Simulation summary

SnAu2GeAs2 [P1]; rev-vdW-DF2 (remark: doubtful: it includes the strain energy of another functional's geometry); energy relative to the composition-weighted average of AuSnAs and AuGeAs in their C2 forms: 12.86 meV per atom